Task: estimate the r2SCAN+rVV10 with HSE06 band edges result for a cubic Ca(111)/rhombohedral RbSmS$_{2}$(10$\bar{1}$4) stack (remark: this method failed a lab check: a barrier's change between two metals on one substrate; 4f levels left out).
Answer: electron barrier height 0.259 eV and hole barrier height 2.83 eV

Task: estimate the r2SCAN+rVV10 with HSE06 band edges result for a cubic Ag(110)/hexagonal CaIn$_{2}$P$_{2}$(10$\bar{1}$0) stack (remark: this method failed a lab check: a barrier's change between two metals on one substrate).
Answer: electron barrier height 1.39 eV and hole barrier height -0.245 eV